Relaxed structures from a DFT study of P on Si's site next to a vacancy of Si in SiC (P63mc)

They can include metastable forms and reference structures, such as a clean host or a free molecule. Learned potentials proposed many of the starting structures, and made any amorphous part.

A periodic cell (C200PSi198, net moment 3 μB), relaxed in r2SCAN:
399
Lattice="15.3893 0 0 -7.6947 13.3275 0 0 0 20.1545" pbc="T T T"
Si -0.001 0 -0.002
Si 9.234 0 0
Si 12.312 0 -0.001
Si 1.538 2.666 -0.002
Si 7.695 2.666 -0.001
Si 10.773 2.666 -0.001
Si -3.078 5.331 -0.001
Si 0 5.331 -0.001
Si 3.078 5.331 -0.001
Si 6.155 5.331 -0.001
Si 9.234 5.331 -0.001
Si -4.617 7.996 -0.001
Si -1.539 7.996 0
Si 1.539 7.997 0
Si 4.617 7.997 0
Si 7.695 7.997 -0.001
Si -0.001 10.663 -0.001
Si 3.078 10.662 0
Si 6.156 10.663 -0.001
C -0.001 0 1.889
C 3.077 0.001 1.888
C 6.155 0.001 1.889
C 9.233 0 1.891
C 12.311 0 1.889
C -1.539 2.666 1.888
C 1.538 2.667 1.889
C 4.616 2.666 1.888
C 7.694 2.667 1.89
C 10.772 2.666 1.889
C -3.078 5.331 1.889
C 0 5.331 1.889
C 3.078 5.331 1.89
C 6.155 5.331 1.889
C 9.233 5.331 1.889
C -4.618 7.997 1.89
C -1.539 7.997 1.891
C 1.539 7.997 1.89
C 4.616 7.997 1.89
C 7.694 7.997 1.889
C -6.156 10.662 1.888
C -3.079 10.662 1.889
C -0.001 10.663 1.89
C 3.077 10.662 1.89
C 6.155 10.662 1.89
Si -0.001 1.778 2.517
Si 3.077 1.778 2.516
Si 6.155 1.777 2.518
Si 9.233 1.778 2.519
Si 12.311 1.777 2.518
Si -1.54 4.443 2.518
Si 1.538 4.443 2.519
Si 4.616 4.443 2.519
Si 7.694 4.443 2.519
Si 10.772 4.443 2.519
Si -3.079 7.108 2.519
Si 0 7.108 2.519
Si 3.077 7.108 2.52
Si 6.155 7.108 2.519
Si 9.232 7.108 2.519
Si -4.617 9.774 2.518
Si -1.54 9.774 2.519
Si 1.538 9.774 2.52
Si 4.616 9.774 2.519
Si 7.694 9.774 2.519
Si -6.157 12.439 2.516
Si -3.078 12.439 2.516
Si -0.001 12.44 2.519
Si 3.077 12.439 2.519
Si 6.155 12.439 2.519
C -0.001 1.778 4.415
C 3.077 1.779 4.413
C 6.154 1.778 4.415
C 9.232 1.778 4.415
C 12.31 1.778 4.415
C -1.54 4.443 4.415
C 1.538 4.443 4.416
C 4.616 4.442 4.417
C 7.693 4.444 4.415
C 10.771 4.443 4.415
C -3.079 7.109 4.415
C -0.001 7.109 4.416
C 3.077 7.109 4.416
C 6.155 7.109 4.416
C 9.232 7.108 4.415
C -4.618 9.775 4.415
C -1.541 9.775 4.417
C 1.537 9.775 4.416
C 4.616 9.774 4.416
C 7.694 9.775 4.417
C -6.158 12.439 4.413
C -3.079 12.44 4.413
C -0.002 12.441 4.417
C 3.077 12.44 4.416
C 6.155 12.44 4.416
Si -0.002 0.001 5.035
Si 3.077 0.001 5.025
Si 6.153 0.002 5.038
Si 9.233 0.001 5.038
Si 12.31 0.001 5.038
Si -1.541 2.667 5.037
Si 1.538 2.667 5.035
Si 4.616 2.665 5.037
Si 7.694 2.667 5.036
Si 10.771 2.667 5.038
Si -3.079 5.332 5.038
Si -0.002 5.332 5.038
Si 3.077 5.332 5.038
Si 6.155 5.331 5.039
Si 9.233 5.332 5.038
Si -1.54 7.997 5.038
Si 1.538 7.997 5.039
Si 4.616 7.997 5.039
Si 7.694 7.997 5.039
Si 10.771 7.996 5.036
Si -6.156 10.663 5.037
Si -3.081 10.664 5.038
Si -0.002 10.663 5.039
Si 3.076 10.663 5.039
Si 6.154 10.663 5.038
C 0 0.001 6.928
C 3.075 0.002 6.915
C 6.149 0.003 6.932
C 9.231 0.001 6.926
C 12.311 0.001 6.928
C -1.54 2.666 6.926
C 1.538 2.665 6.928
C 4.614 2.663 6.933
C 7.693 2.668 6.924
C 10.771 2.666 6.927
C -3.079 5.332 6.927
C -0.001 5.331 6.928
C 3.076 5.331 6.929
C 6.154 5.33 6.929
C 9.232 5.332 6.927
C -1.541 7.998 6.926
C 1.537 7.998 6.929
C 4.615 7.997 6.929
C 7.694 7.998 6.929
C 10.77 7.997 6.924
C -6.155 10.666 6.933
C -3.083 10.667 6.932
C -0.003 10.664 6.928
C 3.076 10.663 6.929
C 6.155 10.663 6.929
Si 1.542 0.887 7.539
Si 4.605 0.884 7.548
Si -4.619 11.563 7.548
Si 7.693 0.892 7.555
Si 10.77 0.89 7.559
Si 13.849 0.891 7.556
Si -0.003 3.554 7.556
Si 3.076 3.557 7.559
Si 6.155 3.553 7.558
Si 9.232 3.555 7.558
Si 12.309 3.555 7.558
Si -1.541 6.221 7.558
Si 1.537 6.221 7.559
Si 4.616 6.221 7.559
Si 7.694 6.22 7.559
Si 10.771 6.22 7.558
Si -3.082 8.885 7.555
Si -0.002 8.887 7.56
Si 3.076 8.886 7.56
Si 6.154 8.885 7.559
Si 9.235 8.886 7.558
Si -1.54 11.551 7.561
Si 1.536 11.552 7.56
Si 4.614 11.552 7.559
Si 7.691 11.551 7.559
C 7.681 0.892 9.442
C -3.087 8.895 9.442
C 1.583 0.863 9.452
C 4.557 0.859 9.472
C 10.77 0.889 9.453
C 13.861 0.89 9.452
C 0.005 3.544 9.452
C 6.148 3.542 9.453
C 3.077 3.556 9.455
C 9.231 3.554 9.453
C 12.312 3.554 9.453
C -1.541 6.221 9.453
C 1.537 6.22 9.454
C 4.616 6.22 9.454
C 7.694 6.22 9.454
C 10.771 6.222 9.453
C -0.003 8.887 9.455
C 3.076 8.886 9.455
C 6.155 8.886 9.454
C 9.24 8.898 9.453
C -4.621 11.618 9.472
C -1.54 11.551 9.453
C 1.536 11.552 9.455
C 4.615 11.552 9.454
C 7.692 11.55 9.455
P 3.074 0.002 10.103
Si 9.225 0.001 10.081
Si 12.312 0 10.078
Si -1.54 2.666 10.079
Si 1.547 2.673 10.089
Si 4.606 2.673 10.091
Si 7.692 2.662 10.083
Si 10.77 2.666 10.079
Si -3.079 5.333 10.079
Si 0 5.331 10.078
Si 3.076 5.336 10.08
Si 6.153 5.329 10.08
Si 9.233 5.331 10.079
Si -4.615 8 10.083
Si -1.544 8.003 10.081
Si 1.536 7.998 10.08
Si 4.615 7.997 10.079
Si 7.695 8 10.08
Si -3.068 10.678 10.096
Si -0.001 10.663 10.085
Si 3.075 10.663 10.08
Si 6.15 10.661 10.08
Si 9.222 10.668 10.091
Si -1.548 13.311 10.096
Si 7.692 13.317 10.089
C 2.973 0.061 11.851
C 6.296 0.084 11.916
C -3.08 10.499 11.916
C 9.242 -0.001 11.968
C 12.312 0.001 11.965
C -1.539 2.665 11.966
C 1.539 2.673 11.968
C 4.617 2.671 11.967
C 7.698 2.678 11.969
C 10.772 2.666 11.966
C -3.078 5.331 11.966
C 0 5.33 11.965
C 3.078 5.334 11.967
C 6.154 5.332 11.967
C 9.233 5.331 11.966
C -1.534 7.99 11.968
C 1.54 7.996 11.968
C 4.616 7.997 11.967
C 7.693 7.997 11.967
C 10.764 7.987 11.969
C 0.004 10.66 11.97
C 3.079 10.661 11.968
C 6.153 10.661 11.967
C 9.229 10.659 11.967
C 7.688 13.324 11.967
Si 0.002 1.776 12.595
Si 3.093 1.763 12.583
Si 6.149 1.776 12.605
Si 9.231 1.776 12.597
Si 12.311 1.777 12.597
Si -1.54 4.443 12.597
Si 1.539 4.446 12.599
Si 4.616 4.445 12.6
Si 7.696 4.446 12.599
Si 10.772 4.443 12.597
Si -3.079 7.111 12.597
Si 0.002 7.107 12.598
Si 3.078 7.11 12.599
Si 6.154 7.109 12.597
Si 9.231 7.105 12.599
Si -4.619 9.78 12.605
Si -1.535 9.784 12.608
Si 1.539 9.774 12.6
Si 4.615 9.773 12.599
Si 7.692 9.773 12.6
Si -6.136 12.433 12.583
Si -0.007 12.431 12.608
Si 3.08 12.438 12.598
Si 6.153 12.437 12.599
C 0 1.777 14.489
C 3.078 1.771 14.476
C 6.159 1.783 14.494
C 9.234 1.777 14.493
C 12.312 1.777 14.492
C -1.539 4.442 14.492
C 1.54 4.442 14.492
C 4.616 4.442 14.493
C 7.695 4.445 14.494
C 10.772 4.443 14.493
C -3.078 7.108 14.493
C 0.002 7.105 14.493
C 3.079 7.108 14.494
C 6.156 7.108 14.493
C 9.232 7.107 14.494
C -4.62 9.768 14.494
C -1.533 9.768 14.497
C 1.541 9.773 14.495
C 4.617 9.773 14.494
C 7.695 9.774 14.493
C -6.15 12.442 14.476
C 0.008 12.436 14.497
C 3.081 12.439 14.493
C 6.157 12.438 14.492
C -3.075 12.437 14.679
Si 0.004 0 15.108
Si 3.077 0.001 15.104
Si 6.165 0.004 15.104
Si 9.236 -0.001 15.116
Si 12.313 0 15.116
Si -1.539 2.665 15.114
Si 1.541 2.662 15.108
Si 4.617 2.66 15.111
Si 7.695 2.667 15.115
Si 10.772 2.665 15.115
Si -3.078 5.331 15.115
Si 0.001 5.33 15.116
Si 3.078 5.331 15.116
Si 6.156 5.331 15.116
Si 9.233 5.331 15.117
Si -4.617 7.995 15.115
Si -1.537 7.995 15.116
Si 1.539 7.996 15.117
Si 4.617 7.996 15.116
Si 7.695 7.997 15.116
Si -6.151 10.665 15.111
Si -3.076 10.652 15.104
Si 0 10.662 15.119
Si 3.078 10.662 15.117
Si 6.156 10.662 15.116
C 0.001 0 17
C 3.07 0.004 17.01
C 6.165 0.004 17.012
C 9.237 0.001 17.007
C 12.312 0 17.005
C -1.538 2.665 17.004
C 1.54 2.665 17
C 4.615 2.664 17.001
C 7.696 2.667 17.006
C 10.773 2.666 17.005
C -3.077 5.33 17.005
C 0.001 5.33 17.005
C 3.078 5.331 17.005
C 6.155 5.331 17.005
C 9.234 5.331 17.006
C -4.617 7.995 17.006
C -1.538 7.994 17.007
C 1.539 7.996 17.006
C 4.617 7.996 17.006
C 7.695 7.997 17.005
C -6.156 10.664 17.001
C -3.077 10.652 17.012
C 0.001 10.661 17.008
C 3.078 10.662 17.006
C 6.156 10.662 17.005
Si 1.537 0.89 17.636
Si 4.617 0.886 17.63
Si 7.698 0.89 17.638
Si 10.774 0.888 17.635
Si 13.852 0.888 17.632
Si 0.001 3.553 17.632
Si 3.078 3.553 17.633
Si 6.155 3.553 17.633
Si 9.234 3.554 17.635
Si 12.312 3.554 17.634
Si -1.538 6.219 17.635
Si 1.539 6.219 17.635
Si 4.617 6.219 17.635
Si 7.695 6.219 17.635
Si 10.773 6.219 17.635
Si -3.077 8.881 17.638
Si 0 8.885 17.636
Si 3.078 8.885 17.636
Si 6.156 8.885 17.635
Si 9.235 8.886 17.633
Si -4.614 11.551 17.63
Si -1.54 11.551 17.632
Si 1.539 11.551 17.636
Si 4.617 11.551 17.635
Si 7.696 11.551 17.633
C 1.537 0.89 19.533
C 4.617 0.889 19.53
C 7.697 0.89 19.535
C 10.773 0.889 19.532
C 13.851 0.888 19.53
C 0 3.554 19.53
C 3.077 3.554 19.53
C 6.155 3.554 19.53
C 9.234 3.554 19.532
C 12.312 3.554 19.531
C -1.539 6.219 19.532
C 1.539 6.219 19.532
C 4.616 6.22 19.532
C 7.694 6.22 19.532
C 10.772 6.219 19.532
C -3.078 8.882 19.535
C 0 8.885 19.533
C 3.078 8.885 19.532
C 6.155 8.885 19.532
C 9.234 8.886 19.53
C -4.617 11.551 19.53
C -1.539 11.551 19.531
C 1.539 11.551 19.533
C 4.617 11.551 19.532
C 7.695 11.551 19.53
Si 3.078 0 20.15
Si 6.156 0 20.152
Si -1.539 2.665 20.152
Si 4.617 2.665 20.152
Si -6.155 10.663 20.151
Si -3.078 10.662 20.151

A periodic cell (C200PSi198, charge -1, net moment 2 μB), relaxed in r2SCAN:
399
Lattice="15.3893 0 0 -7.6947 13.3275 0 0 0 20.1545" pbc="T T T"
Si 3.077 0.001 -0.002
Si 6.155 0.001 0
Si 9.233 0.001 0
Si 12.312 0.001 -0.001
Si 4.616 2.666 -0.001
Si 7.694 2.666 0
Si 10.773 2.666 -0.001
Si 6.155 5.332 -0.001
Si 9.233 5.332 0
Si -4.617 7.997 -0.001
Si -1.539 7.996 -0.002
Si 1.539 7.996 -0.001
Si 4.616 7.997 -0.001
Si 7.694 7.997 -0.001
Si -6.156 10.662 -0.001
Si -3.078 10.663 -0.001
Si 0 10.662 0
Si 3.078 10.662 0
Si 6.155 10.662 0
C 0 0 1.886
C 3.078 0.002 1.889
C 6.156 0.001 1.89
C 9.234 0.001 1.889
C 12.312 0.002 1.89
C -1.538 2.667 1.884
C 1.539 2.667 1.886
C 4.617 2.666 1.89
C 7.695 2.666 1.89
C 10.774 2.666 1.89
C -3.078 5.332 1.886
C 0 5.332 1.886
C 3.079 5.332 1.888
C 6.156 5.332 1.89
C 9.233 5.332 1.89
C -4.617 7.998 1.888
C -1.538 7.997 1.889
C 1.539 7.997 1.89
C 4.617 7.997 1.89
C 7.695 7.997 1.89
C -6.155 10.662 1.888
C -3.078 10.663 1.889
C 0 10.663 1.89
C 3.078 10.663 1.89
C 6.156 10.662 1.89
Si -0.001 1.777 2.513
Si 3.077 1.779 2.519
Si 6.156 1.778 2.521
Si 9.235 1.778 2.521
Si 12.315 1.78 2.522
Si -1.54 4.443 2.513
Si 1.54 4.444 2.514
Si 4.617 4.444 2.52
Si 7.695 4.443 2.521
Si 10.773 4.444 2.52
Si -3.078 7.109 2.518
Si 0 7.108 2.519
Si 3.078 7.109 2.52
Si 6.156 7.109 2.521
Si 9.234 7.109 2.521
Si -4.617 9.774 2.52
Si -1.538 9.774 2.52
Si 1.539 9.774 2.521
Si 4.617 9.775 2.521
Si 7.695 9.775 2.521
Si -6.155 12.44 2.518
Si -3.078 12.44 2.52
Si 0.001 12.44 2.521
Si 3.078 12.441 2.521
Si 6.156 12.44 2.52
C 0.001 1.777 4.407
C 3.076 1.781 4.419
C 6.156 1.779 4.417
C 9.236 1.778 4.415
C 12.322 1.784 4.421
C -1.539 4.444 4.407
C 1.54 4.444 4.41
C 4.617 4.444 4.416
C 7.696 4.444 4.417
C 10.774 4.444 4.414
C -3.077 7.11 4.412
C 0.001 7.105 4.419
C 3.079 7.109 4.416
C 6.157 7.109 4.416
C 9.235 7.109 4.416
C -4.616 9.775 4.415
C -1.538 9.774 4.416
C 1.54 9.774 4.417
C 4.618 9.775 4.417
C 7.695 9.775 4.416
C -6.154 12.44 4.412
C -3.078 12.441 4.416
C 0.001 12.44 4.416
C 3.08 12.442 4.415
C 6.157 12.441 4.414
Si 0.002 0 5.037
Si 3.077 0.002 5.04
Si 6.157 0.002 5.041
Si 9.236 0.002 5.042
Si 12.314 0.005 5.042
Si -1.525 2.674 5.039
Si 1.532 2.668 5.025
Si 4.617 2.668 5.042
Si 7.698 2.666 5.042
Si 10.777 2.667 5.042
Si -3.078 5.334 5.037
Si -0.002 5.325 5.025
Si 3.079 5.332 5.041
Si 6.157 5.332 5.041
Si 9.236 5.331 5.043
Si -4.615 7.998 5.04
Si -1.539 7.996 5.04
Si 1.54 7.996 5.042
Si 4.618 7.998 5.041
Si 7.696 7.998 5.042
Si -6.155 10.664 5.04
Si -3.077 10.663 5.04
Si 0.001 10.663 5.041
Si 3.079 10.665 5.042
Si 6.157 10.665 5.043
C 0.004 0.002 6.917
C 3.075 0.011 6.926
C 6.156 0.002 6.928
C 9.237 0.003 6.929
C 12.318 0.017 6.921
C 1.498 2.686 6.923
C 4.608 2.667 6.927
C 7.699 2.666 6.928
C 10.789 2.664 6.921
C -3.075 5.334 6.917
C -0.003 5.287 6.923
C 3.077 5.332 6.929
C 6.157 5.332 6.929
C 9.238 5.33 6.93
C -4.614 7.997 6.927
C -1.532 7.989 6.926
C 1.536 7.989 6.927
C 4.618 7.998 6.929
C 7.696 7.998 6.929
C -6.155 10.665 6.927
C -3.076 10.664 6.927
C 0.001 10.662 6.928
C 3.08 10.666 6.928
C 6.157 10.667 6.93
C -1.473 2.705 6.95
Si 1.526 0.885 7.566
Si 4.617 0.891 7.563
Si 7.698 0.89 7.562
Si 10.78 0.894 7.565
Si 13.865 0.898 7.582
P 0.038 3.576 7.607
Si 3.076 3.563 7.579
Si 6.157 3.554 7.562
Si 9.246 3.552 7.568
Si 12.326 3.563 7.582
Si -1.549 6.211 7.566
Si 1.545 6.214 7.579
Si 4.619 6.222 7.563
Si 7.699 6.22 7.562
Si 10.778 6.218 7.566
Si -3.076 8.883 7.561
Si 0.002 8.885 7.563
Si 3.078 8.887 7.562
Si 6.157 8.89 7.562
Si 9.237 8.887 7.561
Si -4.618 11.554 7.561
Si -1.537 11.552 7.561
Si 1.541 11.553 7.562
Si 4.621 11.564 7.568
Si 7.696 11.557 7.566
C 0.184 3.661 9.291
C 13.847 0.715 9.404
C 1.543 0.89 9.449
C 12.159 3.639 9.404
C -1.536 6.224 9.449
C 4.621 0.888 9.455
C 7.693 0.887 9.456
C 10.767 0.886 9.457
C 3.11 3.549 9.461
C 9.224 3.549 9.46
C 6.164 3.555 9.455
C 4.62 6.222 9.455
C 7.698 6.221 9.456
C 10.773 6.232 9.458
C 1.55 6.251 9.461
C -3.075 8.888 9.454
C 0.001 8.89 9.455
C 3.082 8.893 9.455
C 6.158 8.888 9.456
C 9.236 8.887 9.454
C 4.607 11.546 9.459
C 7.706 11.546 9.458
C -4.613 11.552 9.454
C -1.538 11.552 9.455
C 1.537 11.551 9.456
Si 1.519 2.682 10.042
Si 0.003 5.306 10.042
Si 0 0.017 10.09
Si 3.076 0.005 10.076
Si 6.156 0 10.078
Si 9.234 0.001 10.08
Si 12.31 0.014 10.092
Si 4.628 2.667 10.08
Si 7.696 2.665 10.08
Si 10.783 2.658 10.092
Si -3.064 5.324 10.09
Si 3.076 5.331 10.076
Si 6.159 5.332 10.077
Si 9.241 5.328 10.077
Si -4.615 8 10.08
Si -1.536 7.994 10.076
Si 1.545 8.007 10.08
Si 4.618 8 10.077
Si 7.697 7.998 10.077
Si -6.153 10.663 10.08
Si -3.077 10.663 10.077
Si 0 10.663 10.078
Si 3.077 10.664 10.08
Si 6.156 10.671 10.077
C 1.527 2.67 11.942
C -0.003 5.319 11.942
C 3.076 0.001 11.965
C 6.154 0 11.968
C 4.617 2.665 11.968
C 7.691 2.664 11.97
C 10.763 2.661 11.976
C -3.08 5.336 11.972
C 3.077 5.331 11.966
C 6.155 5.331 11.967
C 9.234 5.331 11.968
C -4.616 7.999 11.969
C -1.54 7.995 11.965
C 1.538 7.998 11.968
C 4.616 7.997 11.967
C 7.695 7.997 11.967
C -6.154 10.662 11.969
C -3.078 10.663 11.967
C -0.002 10.662 11.968
C 3.074 10.661 11.97
C 6.155 10.663 11.968
C -7.692 13.325 11.972
C 1.535 13.326 11.97
C 4.608 13.323 11.976
C 13.83 2.655 12.103
Si -0.031 1.791 12.567
Si 3.063 1.784 12.582
Si 6.153 1.777 12.598
Si 9.233 1.778 12.6
Si 12.323 1.785 12.586
Si -1.543 4.41 12.567
Si 1.527 4.437 12.581
Si 4.614 4.442 12.594
Si 7.695 4.442 12.595
Si 10.777 4.437 12.595
Si -3.078 7.103 12.596
Si -0.002 7.093 12.582
Si 3.075 7.106 12.594
Si 6.155 7.108 12.595
Si 9.235 7.107 12.595
Si -4.618 9.774 12.597
Si -1.539 9.771 12.595
Si 1.537 9.772 12.598
Si 4.616 9.776 12.595
Si 7.694 9.776 12.595
Si -6.161 12.443 12.596
Si -3.081 12.441 12.595
Si -0.001 12.439 12.598
Si 3.078 12.44 12.6
Si 6.153 12.447 12.595
C 0.01 1.77 14.494
C 3.075 1.779 14.485
C 6.153 1.776 14.495
C 9.226 1.775 14.497
C 12.291 1.766 14.507
C 1.535 4.441 14.486
C 4.615 4.443 14.491
C 7.693 4.442 14.493
C 10.772 4.441 14.495
C -1.541 4.456 14.494
C -3.08 7.111 14.494
C -0.001 7.106 14.485
C 3.077 7.108 14.491
C 6.155 7.108 14.492
C 9.233 7.108 14.493
C -4.618 9.774 14.494
C -1.54 9.773 14.493
C 1.536 9.772 14.495
C 4.615 9.774 14.493
C 7.693 9.774 14.493
C -6.155 12.437 14.494
C -3.08 12.439 14.493
C -0.003 12.438 14.495
C 3.072 12.435 14.497
C 6.153 12.44 14.495
Si 0 0.005 15.111
Si 3.074 0.003 15.11
Si 6.153 0 15.115
Si 9.231 0 15.116
Si 12.305 0.002 15.117
Si 1.533 2.662 15.108
Si 4.612 2.665 15.11
Si 7.692 2.665 15.115
Si 10.771 2.66 15.117
Si 13.847 2.664 15.085
Si -3.074 5.33 15.111
Si -0.007 5.328 15.108
Si 3.072 5.328 15.109
Si 6.154 5.33 15.113
Si 9.235 5.329 15.113
Si -4.617 7.996 15.114
Si -1.539 7.993 15.11
Si 1.535 7.994 15.11
Si 4.615 7.997 15.113
Si 7.694 7.997 15.113
Si -6.157 10.663 15.114
Si -3.079 10.662 15.113
Si -0.002 10.661 15.115
Si 3.075 10.662 15.115
Si 6.154 10.666 15.113
C 3.077 0.001 17.003
C 6.154 0 17.006
C 9.232 0 17.008
C 1.539 2.667 17.004
C 4.615 2.666 17.003
C 7.692 2.666 17.007
C 10.768 2.667 17.01
C 13.849 2.665 16.996
C 0.001 5.332 17.004
C 3.077 5.331 17.003
C 6.154 5.331 17.005
C 9.232 5.331 17.006
C 12.309 5.332 17.006
C -4.618 7.997 17.006
C -1.539 7.996 17.003
C 1.537 7.996 17.003
C 4.616 7.996 17.005
C 7.694 7.997 17.005
C -6.157 10.662 17.006
C -3.079 10.662 17.005
C -0.001 10.662 17.006
C 3.077 10.661 17.007
C 6.154 10.661 17.006
C 4.615 13.324 17.01
C 7.693 13.326 17.006
Si 1.536 0.89 17.631
Si 4.615 0.889 17.633
Si 7.694 0.889 17.635
Si 10.772 0.889 17.635
Si 13.849 0.891 17.629
Si -0.004 3.552 17.627
Si 3.075 3.554 17.632
Si 6.153 3.554 17.634
Si 9.233 3.554 17.636
Si 12.312 3.552 17.629
Si -1.54 6.218 17.631
Si 1.537 6.218 17.632
Si 4.615 6.219 17.632
Si 7.694 6.22 17.634
Si 10.772 6.219 17.634
Si -3.078 8.884 17.633
Si -0.001 8.884 17.633
Si 3.076 8.884 17.634
Si 6.155 8.885 17.634
Si 9.233 8.885 17.634
Si -4.618 11.552 17.633
Si -1.54 11.551 17.635
Si 1.538 11.55 17.635
Si 4.616 11.551 17.636
Si 7.693 11.552 17.634
C 1.539 0.889 19.53
C 4.616 0.889 19.531
C 7.694 0.889 19.532
C 10.772 0.889 19.533
C 13.85 0.889 19.529
C -0.001 3.554 19.528
C 3.078 3.555 19.53
C 6.155 3.555 19.532
C 9.232 3.555 19.534
C 12.311 3.554 19.529
C -1.539 6.22 19.53
C 1.539 6.22 19.53
C 4.616 6.22 19.53
C 7.694 6.22 19.531
C 10.771 6.22 19.531
C -3.078 8.885 19.531
C 0 8.885 19.531
C 3.077 8.885 19.532
C 6.155 8.885 19.531
C 9.233 8.885 19.531
C 7.694 11.55 19.531
C -4.617 11.551 19.531
C -1.539 11.551 19.532
C 1.539 11.551 19.532
C 4.616 11.55 19.534
Si -1.54 2.666 20.149
Si 1.538 2.666 20.149
Si 0 5.331 20.149
Si -0.001 0.001 20.151
Si -3.079 5.331 20.151
Si 3.078 5.332 20.152
